Calculated properties

With r2SCAN+U, we obtain for Ni2 O4 Pt1 in #74 a volume of 11.0 Å^3/atom.

With r2SCAN+rVV10, we obtain for Cd1 Te3 Tl4 in #45 a volume of 32.4 Å^3/atom.

Calculations on lithium iron dioxide (LiFeO2) in #122 with hybrid DFT (HSE06) yield a volume of 11.0 Å^3/atom.

Calculations on Ba1 P12 Rh4 in #204 with DFT-PBE yield a volume of 16.0 Å^3/atom.